First-principles data

Q: What does DFT (r2SCAN) give for substitutional W on Co sites at the Σ11 (113)[1-10] symmetric tilt grain boundary of fluorite-type CoSi2 (one segregated atom for every 0.94 nm² of boundary) (remark: not checked against measurements)?
A: The segregation energy from its most stable form, off the lattice sites beside an empty Co site, in bulk CoSi2 (negative if bound) (most stable site) is -1.88 eV.